{"formula": "orthorhombic lead zirconium oxide", "sg": "Pbam", "case": "interstitial platinum (Ptᵢ)", "xc": "r²SCAN", "remark": "a lower state may be missing; the spin is unsure", "m_loc(Pt), q = +3, PAW-sphere projection [μ_B]": 0.28}